Computed values

a-InGaZnO4 (cooling rate 270 K/ps), Ga atom (bonded to 4 O; 3.79 Å from the defect) at an O vacancy (charge 0; the missing O was bonded to 2 Ga and 1 Zn; nearest metals Zn at 1.6 Å, Ga at 1.8 Å, Ga at 1.8 Å, Zn at 3.2 Å and In at 3.4 Å) by HSE06 on r2SCAN geometries (remark: such values missed their lab check; a learned potential made the glass) -> ⁷¹Ga NMR quadrupolar coupling parameter C_Q 8.3 MHz